DFT results

When the reaction ZrI3* + F* + HI(g) → ZrI4* + HF(g) at a top Zr atom (originally bonded to 6 F; already out on the surface, 6.4 Å from its lattice site) on ZrO₂(1̄11) (monoclinic, fluorinated surface, 18.0 F/nm²) (on a reconstructed surface, cell area 1.33 nm²) is calculated with ωB97M-V//r²SCAN+rVV10 (remark: not checked against measurements; a state may be metastable; includes a rearrangement of the surface; the surface has many rebuilt forms, and lower ones may exist; the surface is metastable, as it has a lower form), the reaction energy of the ligand's uptake is 0.48 eV.

We ran HSE06-D3(BJ)//r²SCAN+rVV10 on the reaction Al* + F* + NH3(g) → Al(NH2)* + HF(g) at a top Al atom (originally bonded to 6 F) on six-coordinate site of α-AlF₃(011̄2) (A = 1.92 nm² per surface cell) (remark: not checked against measurements) and found that its reaction energy of the ligand's uptake is 0.38 eV.